DFT results

r²SCAN gives TmNi4Au in F-43m a nearest-neighbour spacing d(Ni–Ni) of 2.41 Å, a shortest Ni–Au bond length of 2.85 Å and a shortest Tm–Ni bond length of 2.85 Å. r²SCAN gives tetragonal Ni15HfSi4 in #123 a shortest Ni–Si bond length of 2.43 Å, a nearest-neighbour spacing d(Ni–Ni) of 2.44 Å and a shortest Hf–Ni bond length of 2.49 Å. r²SCAN predicts that hexagonal TiLi8O6 in #185 has a shortest Ti–O bond length of 1.81 Å and a shortest Li–O bond length of 1.93 Å. r²SCAN predicts that tetragonal InFrH4 in #141 has a shortest In–H bond length of 1.77 Å and a shortest Fr–H bond length of 3.16 Å. r²SCAN predicts that monoclinic FeSc2C2 in #12 has a shortest Fe–C bond length of 1.89 Å and a shortest Sc–C bond length of 2.20 Å. r²SCAN+rVV10 predicts that monoclinic ScAg2Te3 in #12 has a shortest Ag–Te bond length of 2.73 Å and a shortest Sc–Te bond length of 2.88 Å. r²SCAN gives orthorhombic Pt3Cr5 in #65 a shortest Cr–Pt bond length of 2.66 Å. r²SCAN+U predicts that tetragonal MoCs3F7 in #127 has a shortest Mo–F bond length of 1.94 Å and a shortest Cs–F bond length of 2.95 Å. r²SCAN+rVV10 predicts that monoclinic SnCaKCl5 in #15 has a shortest Sn–Cl bond length of 2.59 Å, a shortest Ca–Cl bond length of 2.74 Å and a shortest K–Cl bond length of 3.15 Å. r²SCAN gives rhombohedral Al2SnO7B2 in #155 a shortest B–O bond length of 1.37 Å, a shortest Al–O bond length of 1.68 Å and a shortest Sn–O bond length of 2.54 Å. r²SCAN+rVV10 gives rhombohedral La8As3Te4Se in #166 a shortest La–As bond length of 3.03 Å, a shortest La–Se bond length of 3.07 Å and a shortest La–Te bond length of 3.25 Å. r²SCAN predicts that Y8NiSn2 in C2/m has a shortest Y–Ni bond length of 2.69 Å and a shortest Y–Sn bond length of 3.14 Å. r²SCAN+U gives monoclinic V6O7F5 in #5 a shortest V–O bond length of 1.85 Å and a shortest V–F bond length of 2.02 Å. r²SCAN predicts that monoclinic Zr3CSe3 in #11 has a shortest Zr–C bond length of 2.30 Å and a shortest Zr–Se bond length of 2.64 Å. r²SCAN predicts that rhombohedral ordered ScGa0.25Al0.75 in #166 has a shortest Sc–Ga bond length of 2.87 Å and a shortest Sc–Al bond length of 2.88 Å. r²SCAN gives hexagonal Ti6Si2S in #189 a shortest Ti–S bond length of 2.42 Å and a shortest Ti–Si bond length of 2.56 Å. r²SCAN predicts that orthorhombic Pd6Fe2Ge in #69 has a shortest Fe–Pd bond length of 2.56 Å and a shortest Pd–Ge bond length of 2.57 Å. r²SCAN gives cubic Fe4VNb in #216 a nearest-neighbour spacing d(Fe–Fe) of 2.40 Å, a shortest Nb–Fe bond length of 2.81 Å and a shortest V–Fe bond length of 2.81 Å. r²SCAN+rVV10 gives monoclinic SrRaAs6 in #8 a nearest-neighbour spacing d(As–As) of 2.43 Å, a shortest Sr–As bond length of 3.18 Å and a shortest Ra–As bond length of 3.29 Å. r²SCAN predicts that Ta4Rh5As5 in I-4 has a shortest Rh–As bond length of 2.50 Å and a shortest Ta–Rh bond length of 2.51 Å. r²SCAN+rVV10 gives monoclinic ZnCaRbI5 in #15 a shortest Zn–I bond length of 2.61 Å, a shortest Ca–I bond length of 2.98 Å and a shortest Rb–I bond length of 3.55 Å. r²SCAN+U gives RbV(SO4)2 in R-3 a shortest S–O bond length of 1.45 Å, a shortest V–O bond length of 2.01 Å and a shortest Rb–O bond length of 2.97 Å. r²SCAN+rVV10 predicts that monoclinic ZrMnS4 in #10 has a shortest Mn–S bond length of 2.38 Å and a shortest Zr–S bond length of 2.54 Å. r²SCAN gives Heusler SnNi2Lu a shortest Lu–Ni bond length of 2.75 Å and a shortest Ni–Sn bond length of 2.75 Å. r²SCAN predicts that orthorhombic Zn4AuMg in #63 has a nearest-neighbour spacing d(Zn–Zn) of 2.59 Å, a shortest Au–Zn bond length of 2.62 Å and a shortest Mg–Zn bond length of 2.71 Å. r²SCAN+U+rVV10 predicts that monoclinic MnTl2CsBr8 in #10 has a shortest Mn–Br bond length of 2.48 Å, a nearest-neighbour spacing d(Br–Br) of 2.87 Å, a shortest Tl–Br bond length of 3.27 Å and a shortest Cs–Br bond length of 3.77 Å. r²SCAN gives Cs3HgCd2F9 in P-3m1 a shortest Cd–F bond length of 2.23 Å, a shortest Hg–F bond length of 2.31 Å and a shortest Cs–F bond length of 3.18 Å. r²SCAN+rVV10 predicts that tetragonal Eu4NaS5 in #87 has a shortest Eu–S bond length of 2.87 Å and a shortest Na–S bond length of 2.90 Å. r²SCAN gives Ag2AuVS4 in I-42m a shortest V–S bond length of 2.17 Å, a shortest Au–S bond length of 2.50 Å and a shortest Ag–S bond length of 2.52 Å. r²SCAN+U gives cubic Hf3NpBa4O12 in #229 a shortest Hf–O bond length of 2.05 Å, a shortest Np–O bond length of 2.20 Å and a shortest Ba–O bond length of 3.00 Å. r²SCAN+U predicts that cubic double perovskite strontium nickel tungstate has a shortest W–O bond length of 1.91 Å, a shortest Ni–O bond length of 2.04 Å and a shortest Sr–O bond length of 2.79 Å. r²SCAN predicts that monoclinic PtIr3Nb4 in #10 has a shortest Nb–Ir bond length of 2.77 Å, a nearest-neighbour spacing d(Nb–Nb) of 2.79 Å and a shortest Nb–Pt bond length of 2.81 Å.